## bare Co(0001) surface, dicarbonyl(methylcyclopentadienyl)(nitrosyl)molybdenum adsorbed, 0.84 nm² supercell
r²SCAN+rVV10 results
shortest distance from the molecule's C to the surface's Co: 1.87 Å
shortest distance from the molecule's N to the surface's Co: 1.88 Å
shortest distance from the molecule's Mo to the surface's Co: 2.62 Å
elongation of the molecule's most stretched N-O bond on adsorption: 12 %
net Bader charge of the adsorbed molecule: -1.56 e